Simulation summary

* ZrMgO₃ (R3̄, No. 148): r2SCAN+D3(BJ)-ATM formation energy from the elements -3.40 eV/atom
* SnTiSc₂N (P4/mmm, No. 123), point defect La_Sc, on 1 of 12 sublattice sites: r²SCAN substitutional energy 1.41 eV
* Ti2CrCN2 (I4mm), neutral N vacancy (next to 1 Cr and 5 Ti), 30-atom cell: GGA-PBEsol (remark: not the ground state) electronic density of states near the Fermi level (within about 0.4 eV) 0.426 states/eV per atom, degree of spin polarisation around E_F 21.29 %, net μ_spin per cell 10.78 μ_B, maximum local spin moment 1.939 μ_B
* Sc4Pd2CuIn (R-3m): TM electronic density of states near the Fermi level (within about 0.4 eV) 0.752 states/eV per atom
* Pt₃Co (P4/mmm, No. 123), (110) surface plane, thickness t = 5.8 Å: GGA-PBEsol electronic density of states near the Fermi level (within about 0.2 eV) 1.387 states/eV per atom, degree of spin polarisation around E_F -25.84 %, maximum local spin moment 2.032 μ_B
* CoSnMgF₆ (P312, No. 149): GGA-PBEsol formation energy from the elements -2.43 eV/atom
* Al₂In₆N₄As₃P (Cm, No. 8): r²SCAN average distance from As to its 4 nearest neighbors 2.591 Å, average distance from P to its 4 nearest neighbors 2.507 Å
* Y5NiSe4 (I4/m), (110) surface, 12.6 Å film: r²SCAN nearest-neighbor distance averaged over all atoms 2.732 Å, extent of the slab's atomic coordinates along the surface normal 11.72 Å, closest atom–atom distance 2.503 Å
* Pu₄Sb₃P (Pm3̄m, No. 221): MGGAC net magnetization 2.49 Bohr magnetons per atom
* In₈Ag (I4/mmm, No. 139), (100) surface plane, thickness t = 9.8 Å: r2SCAN+SOC specific surface energy 0.36 J m-2
* Cu2CdSiSe4 (Pmn21), Ta substituting for Cd, 1 in 4: AK13 net μ_spin per cell 1 μ_B, maximum local spin moment 0.885 μ_B
* Tl₂YLaS₄ (P2/m, No. 10), point defect Cl_S (next to 2 La, 3 Tl and 1 Y), on 1 of 16 sublattice sites: HSE calculated width of the largest electronic gap close to E_F 2.287 eV, calculated energy of the lowest unoccupied state relative to the highest occupied state 0.000 eV
* NbVO₄ (Pmma, No. 51), point defect Ta_Nb, on 1 of 4 sublattice sites: r²SCAN a 3.931 Å, b-axis lattice constant 6.218 Å, cell parameter along the c axis 8.794 Å, ⟨d_NN⟩ (dopant site, 5-fold coordination) 1.946 Å, relative change in mean atomic volume 0.127 %
* TlRbI₂ (R3̄m, No. 166): HSE calculated width of the largest electronic gap close to E_F 3.889 eV, calculated energy of the lowest unoccupied state relative to the highest occupied state 3.889 eV
* HfTe₃Se (Ama2, No. 40): LDA electronic density of states near the Fermi level (within about 0.4 eV) 0.249 states/eV per atom
* M-type TaLuO₄, point defect Re_Lu, doped with 25% rhenium: B1WC calculated width of the largest electronic gap close to E_F 2.351 eV, calculated energy of the lowest unoccupied state relative to the highest occupied state 1.472 eV, net μ_spin per cell 2 μ_B, maximum local spin moment 1.746 μ_B
* Ga₂Cu₂MgSr (P3̄m1, No. 164): r²SCAN electronic density of states near the Fermi level (within about 0.2 eV) 0.345 states/eV per atom
* Bi₂FeTi₃Sc₃ (P6̄2m, No. 189): TPSS cell volume per atom 20.6 Å3/atom
* SnGe₇ (C2/m, No. 12), neutral point defect V_Ge (site 5 of 5), 32-site supercell, μ_Ge at the Ge-rich limit: HSE (remark: doubtful: it includes the strain energy of another functional's geometry) ΔE_f 2.42 eV
* LuBiO2 (R-3m), (11-20) surface, 3.4 Å film: r²SCAN VBM depth below vacuum 3.83 eV
* MgZn2P2 (P-3m1), (11-20) surface, 3.9 Å film: HSE VBM depth below vacuum 5.44 eV
* MnTiSc₂Si₂ (P4̄m2, No. 115), point defect Cr_Mn, on 1 of 4 sublattice sites: GGA-PBEsol substitutional energy 0.39 eV
* Cu₂Ba₃O₅, (010) slab, ~8 Å thick, indexed on the ordered crystal's axes, outermost Ba replaced by Pb: GGA-PBEsol work function 3.70 eV
* RuZr₂Ge₂ (P4/mbm, No. 127), (100) surface plane, thickness t = 16.1 Å: r²SCAN work function 3.98 eV